Simulation summary

- In0.8125Ga0.1875As0.0625Sb0.9375/In0.875Al0.125As0.4375Sb0.5625 interface on a (001) In0.75Ga0.25Sb substrate: HSE06 with spin–orbit coupling (remark: a layer has next to no gap) conduction band discontinuity ΔE_c (positive if higher in the second layer) -0.141 eV, valence band discontinuity ΔE_v (positive if higher in the first layer) 0.112 eV, computed bandgap of the first layer 0.0452 eV, computed bandgap of the second layer 0.0163 eV
- GaAs/InGaP (81.25% In) interface on a (001) GaAs substrate: HSE06 with spin–orbit coupling conduction band discontinuity ΔE_c (positive if higher in the second layer) -0.0841 eV, valence band discontinuity ΔE_v (positive if higher in the first layer) 0.344 eV, computed bandgap of the first layer 1.30 eV, computed bandgap of the second layer 1.56 eV